Compound; Space group; Case; Method; Result; observed
Co4Ni; I4/m; -; r2SCAN meta-GGA; "mass density 9.14 g/cm^3; energy above the convex hull of competing phases 27 meV/atom; cohesive energy per atom 4.70 eV atom⁻¹; total density of states (TDOS) at EF 0.90 per eV per atom"; -
ZrN; P63/mmc; spin-restricted; r2SCAN meta-GGA; "mass density 7.12 g/cm^3; cohesive energy per atom 7.05 eV atom⁻¹; total density of states (TDOS) at EF 0.198 per eV per atom"; "ZrN (Fm-3m): cohesive energy 335 kcal/mol; ZrN (fcc, Fm-3m): density 7.32 g/cm³"
Ga3O4; C2/m; -; r2SCAN meta-GGA; "mass density 5.91 g/cm^3; energy above the convex hull of competing phases 34 meV/atom; cohesive energy per atom 4.80 eV atom⁻¹; total density of states (TDOS) at EF 0.02 per eV per atom"; -
Ni2Rh2O5; P321; -; r²SCAN+U; "mass density 7.40 g/cm^3; energy above the convex hull of competing phases 47 meV/atom"; -
YMgCo2; Pmma; -; r2SCAN meta-GGA; "mass density 5.23 g/cm^3; energy above the convex hull of competing phases 20 meV/atom; cohesive energy per atom 3.92 eV atom⁻¹; total density of states (TDOS) at EF 0.55 per eV per atom"; -
Cu2Al2O5; P2/c; -; r2SCAN meta-GGA; "mass density 4.86 g/cm^3; energy above the convex hull of competing phases 40 meV/atom; cohesive energy per atom 5.38 eV atom⁻¹"; -
Ruddlesden-Popper Sr2IrO4; -; -; r2SCAN meta-GGA; "mass density 7.38 g/cm^3; energy above the convex hull of competing phases 7 meV/atom; cohesive energy per atom 5.35 eV atom⁻¹; total density of states (TDOS) at EF 0.33 per eV per atom"; -
FeRuP3; C2/m; -; r²SCAN+rVV10; "mass density 6.31 g/cm^3; energy above the convex hull of competing phases 123 meV/atom; cohesive energy per atom 4.94 eV atom⁻¹; total density of states (TDOS) at EF 0.08 per eV per atom"; -
Cs2BaTiSe5; P21; -; rev-vdW-DF2; "mass density 4.95 g/cm^3; energy above the convex hull of competing phases 8 meV/atom"; -
Cu3FeRh4O9; P1; -; r²SCAN+U; "mass density 6.68 g/cm^3; energy above the convex hull of competing phases 135 meV/atom"; -
Cu2Se3; P21/m; -; r²SCAN+rVV10; "mass density 5.54 g/cm^3; energy above the convex hull of competing phases 65 meV/atom; cohesive energy per atom 3.37 eV atom⁻¹; total density of states (TDOS) at EF 0.21 per eV per atom"; -
Na2W4O13; C2/m; -; r2SCAN meta-GGA; "mass density 6.31 g/cm^3; energy above the convex hull of competing phases -2 meV/atom; cohesive energy per atom 6.05 eV atom⁻¹"; -
RhOSe; F-43m; -; r²SCAN+rVV10; "mass density 6.48 g/cm^3; energy above the convex hull of competing phases 311 meV/atom; cohesive energy per atom 4.24 eV atom⁻¹; total density of states (TDOS) at EF 0.72 per eV per atom"; -
Fe17O24; Pm; -; r²SCAN+U; "mass density 4.91 g/cm^3; energy above the convex hull of competing phases 58 meV/atom"; -
ordered MoSe0.5S1.5; P3m1; -; r²SCAN+rVV10; "mass density 5.44 g/cm^3; energy above the convex hull of competing phases 7 meV/atom; cohesive energy per atom 4.91 eV atom⁻¹"; -
Li2Mn2F7; P-1; -; r²SCAN+U; "mass density 3.08 g/cm^3; energy above the convex hull of competing phases 47 meV/atom"; -
Zr2PtSb4; Pbam; -; r²SCAN+rVV10; "mass density 8.26 g/cm^3; energy above the convex hull of competing phases 308 meV/atom; cohesive energy per atom 4.63 eV atom⁻¹; total density of states (TDOS) at EF 0.53 per eV per atom"; -
BeNiHfS4; P4122; -; r²SCAN+rVV10; "mass density 5.12 g/cm^3; energy above the convex hull of competing phases 92 meV/atom; cohesive energy per atom 5.15 eV atom⁻¹"; -
NiGe6; P-3m1; -; r2SCAN meta-GGA; "mass density 5.74 g/cm^3; energy above the convex hull of competing phases 48 meV/atom; cohesive energy per atom 4.02 eV atom⁻¹; total density of states (TDOS) at EF 0.14 per eV per atom"; -
U4Co3Ni; R3m; -; r2SCAN meta-GGA; "mass density 16.48 g/cm^3; energy above the convex hull of competing phases -9 meV/atom; cohesive energy per atom 5.31 eV atom⁻¹; total density of states (TDOS) at EF 0.63 per eV per atom"; -
AuHfTiO5; P21/c; -; r²SCAN+U; "mass density 8.31 g/cm^3; energy above the convex hull of competing phases 43 meV/atom"; -
Al4As2Se3; Cc; -; r²SCAN+rVV10; "mass density 3.81 g/cm^3; energy above the convex hull of competing phases 5 meV/atom; cohesive energy per atom 4.06 eV atom⁻¹"; -
WC-type MoC; -; -; r2SCAN meta-GGA; "mass density 8.67 g/cm^3; cohesive energy per atom 6.78 eV atom⁻¹; total density of states (TDOS) at EF 0.192 per eV per atom"; density 8.7 g/cm³ (γ, hexagonal)
MgSi2CN2; Cc; -; r2SCAN meta-GGA; "mass density 3.17 g/cm^3; energy above the convex hull of competing phases 79 meV/atom; cohesive energy per atom 5.64 eV atom⁻¹"; -
Cu2Te; Fm-3m; -; r²SCAN+rVV10; "mass density 7.51 g/cm^3; cohesive energy per atom 3.48 eV atom⁻¹"; "Cu2Te (hexagonal, P6/mmm): density 7.27 g/cm³; Cu2Te (phase not stated): cohesive energy 3.18 eV per atom (heats of formation)"
Th2ZrNbSb2; Immm; -; DFT (PBEsol); "mass density 9.75 g/cm^3; energy above the convex hull of competing phases 55 meV/atom; total density of states (TDOS) at EF 0.72 per eV per atom"; -
NiSn2Te3; P-3m1; -; r²SCAN+rVV10; "mass density 7.01 g/cm^3; energy above the convex hull of competing phases 128 meV/atom; cohesive energy per atom 3.37 eV atom⁻¹; total density of states (TDOS) at EF 0.36 per eV per atom"; -
TbTiTaN4; Pnma; -; r²SCAN+rVV10; "mass density 8.63 g/cm^3; energy above the convex hull of competing phases -10 meV/atom"; -
AgAuBr3; C2/m; -; r²SCAN+rVV10; "mass density 6.15 g/cm^3; energy above the convex hull of competing phases 62 meV/atom; cohesive energy per atom 2.52 eV atom⁻¹"; -
Ni3AgAs3; C2/m; -; r²SCAN+rVV10; "mass density 8.29 g/cm^3; energy above the convex hull of competing phases 40 meV/atom; cohesive energy per atom 4.10 eV atom⁻¹; total density of states (TDOS) at EF 0.42 per eV per atom"; -
BiRuO5; P1; -; r²SCAN+rVV10; "mass density 7.45 g/cm^3; energy above the convex hull of competing phases 171 meV/atom; cohesive energy per atom 4.26 eV atom⁻¹"; -
GeTeSe; P21/c; -; r²SCAN+rVV10; "mass density 4.56 g/cm^3; energy above the convex hull of competing phases 31 meV/atom; cohesive energy per atom 3.23 eV atom⁻¹"; GeTeSe (α): density 5.6 g/cm³